Computed values

Formula & Space group & Method & CBM effective mass [m0] \\
\hline
CaCrO4 & Cmcm & DFT (r2SCAN) & 1.60 \\
CaCeCuSe3 & Cmcm & r2SCAN+rVV10 & 1.00 \\